{"formula": "TlPdTc2O8", "sg": "P-1", "xc": "r²SCAN", "largest on-site spin moment (sphere-integrated) [μB]": 0.41}
{"formula": "CeHBr₂", "sg": "R3m", "xc": "r²SCAN+rVV10", "largest on-site spin moment (sphere-integrated) [μB]": 0.93}
{"formula": "La3FeSiS7", "sg": "P63", "xc": "r²SCAN", "largest on-site spin moment (sphere-integrated) [μB]": 2.86, "avg. spin splitting (VBM − 1 eV to VBM) [eV]": 0.008, "mean spin splitting ⟨ΔEs⟩ of the empty bands (lowest 1 eV) [eV]": 0.009, "relative energy of the lowest-lying non-altermagnetic spin structure (lowest altermagnet taken as zero) [meV per magnetic atom]": 0.0}
{"formula": "SrCrN₂", "sg": "P2₁/c", "xc": "r²SCAN", "largest on-site spin moment (sphere-integrated) [μB]": 1.14, "relative energy of the lowest-lying non-altermagnetic spin structure (lowest altermagnet taken as zero) [meV per magnetic atom]": -186}
{"formula": "3R-LiTiS2", "sg": "R-3m", "xc": "r²SCAN", "largest on-site spin moment (sphere-integrated) [μB]": 0.76}
{"formula": "Ca2ZnFeSi4O12", "sg": "C2", "xc": "r²SCAN+U", "largest on-site spin moment (sphere-integrated) [μB]": 3.48}
{"formula": "Mn₃CrS₈", "sg": "R-3m", "xc": "r²SCAN+rVV10", "largest on-site spin moment (sphere-integrated) [μB]": 2.90}
{"formula": "CrRh₄Al₃", "sg": "Pmmm", "xc": "r²SCAN", "largest on-site spin moment (sphere-integrated) [μB]": 3.06}
{"formula": "CaScSb", "sg": "P4/nmm", "xc": "r²SCAN+rVV10", "largest on-site spin moment (sphere-integrated) [μB]": 0.42}
{"formula": "U2Se3S", "sg": "C2/m", "xc": "r²SCAN+rVV10", "largest on-site spin moment (sphere-integrated) [μB]": 1.99}
{"formula": "Mn₂Pd₂Au₃", "sg": "C2/m", "xc": "r²SCAN", "largest on-site spin moment (sphere-integrated) [μB]": 4.21}
{"formula": "CsGdMnSe₃", "sg": "Cmcm", "xc": "r²SCAN+rVV10", "largest on-site spin moment (sphere-integrated) [μB]": 6.99, "relative energy of the lowest-lying non-altermagnetic spin structure (lowest altermagnet taken as zero) [meV per magnetic atom]": -15}
{"formula": "KSr3IrO6", "sg": "R-3c", "xc": "r²SCAN", "largest on-site spin moment (sphere-integrated) [μB]": 0.84, "avg. spin splitting (VBM − 1 eV to VBM) [eV]": 0.003, "mean spin splitting ⟨ΔEs⟩ of the empty bands (lowest 1 eV) [eV]": 0.004, "relative energy of the lowest-lying non-altermagnetic spin structure (lowest altermagnet taken as zero) [meV per magnetic atom]": 4.5}
{"formula": "Ca₂FeGe₂", "sg": "C2/m", "xc": "r²SCAN", "largest on-site spin moment (sphere-integrated) [μB]": 2.84}
{"formula": "Hg₃UBr₆", "sg": "Pnnm", "xc": "r²SCAN+rVV10", "largest on-site spin moment (sphere-integrated) [μB]": 1.21, "relative energy of the lowest-lying non-altermagnetic spin structure (lowest altermagnet taken as zero) [meV per magnetic atom]": -1.8}
{"formula": "W2MnFe3", "sg": "R-3m", "xc": "r²SCAN", "largest on-site spin moment (sphere-integrated) [μB]": 2.73}
{"formula": "FeIr₂", "sg": "C2/m", "xc": "r²SCAN", "largest on-site spin moment (sphere-integrated) [μB]": 3.08}
{"formula": "FeTaO4", "sg": "Pbcn", "lab value": "FeTaO4 (P42/mnm): ordered moment 2.96 μB (for Fe, 77 K)", "xc": "r²SCAN+U", "largest on-site spin moment (sphere-integrated) [μB]": 4.02, "avg. spin splitting (VBM − 1 eV to VBM) [eV]": 0.025, "mean spin splitting ⟨ΔEs⟩ of the empty bands (lowest 1 eV) [eV]": 0.023, "relative energy of the lowest-lying non-altermagnetic spin structure (lowest altermagnet taken as zero) [meV per magnetic atom]": 0.3}
{"formula": "Rb3Fe2S4", "sg": "Pnma", "xc": "r²SCAN+rVV10", "largest on-site spin moment (sphere-integrated) [μB]": 3.37, "avg. spin splitting (VBM − 1 eV to VBM) [eV]": 0.004, "mean spin splitting ⟨ΔEs⟩ of the empty bands (lowest 1 eV) [eV]": 0.004}
{"formula": "La₂MnIr₃As₄", "sg": "P-4m2", "xc": "r²SCAN", "largest on-site spin moment (sphere-integrated) [μB]": 3.80}
{"formula": "CrRuZn", "sg": "I4mm", "xc": "r²SCAN", "largest on-site spin moment (sphere-integrated) [μB]": 2.61}
{"formula": "Rb2NaCuCl6", "sg": "Fm-3m", "xc": "r²SCAN+rVV10", "largest on-site spin moment (sphere-integrated) [μB]": 0.83}
{"formula": "huntite-type gadolinium ferroborate", "xc": "r²SCAN+U", "largest on-site spin moment (sphere-integrated) [μB]": 6.90}
{"formula": "Hf₂FeGe", "sg": "P2₁/m", "xc": "r²SCAN", "largest on-site spin moment (sphere-integrated) [μB]": 2.05}
{"formula": "Ca₂FeIr₄Si₃", "sg": "P-4m2", "xc": "r²SCAN", "largest on-site spin moment (sphere-integrated) [μB]": 3.02}
{"formula": "CaGd₂Po₄", "sg": "P2/m", "xc": "r²SCAN+rVV10", "largest on-site spin moment (sphere-integrated) [μB]": 7.06}
{"formula": "Na₃Tl₃OsO₈", "sg": "C2/m", "xc": "r²SCAN", "largest on-site spin moment (sphere-integrated) [μB]": 0.93}
{"formula": "Ba₄Fe₂S₄I₅", "sg": "I4/m", "xc": "r²SCAN+rVV10", "largest on-site spin moment (sphere-integrated) [μB]": 3.20}
{"formula": "Mg₂RuO₄", "sg": "P4₁22", "xc": "r²SCAN", "largest on-site spin moment (sphere-integrated) [μB]": 1.22, "relative energy of the lowest-lying non-altermagnetic spin structure (lowest altermagnet taken as zero) [meV per magnetic atom]": -123}
{"formula": "KAmPO₄", "sg": "Pnma", "xc": "r²SCAN", "largest on-site spin moment (sphere-integrated) [μB]": 6.36, "relative energy of the lowest-lying non-altermagnetic spin structure (lowest altermagnet taken as zero) [meV per magnetic atom]": -0.5}
{"formula": "Ca4CoNi2C5", "sg": "C2/m", "xc": "r²SCAN", "largest on-site spin moment (sphere-integrated) [μB]": 1.46}
{"formula": "CaCoC₂", "sg": "Amm2", "xc": "r²SCAN", "largest on-site spin moment (sphere-integrated) [μB]": 1.07}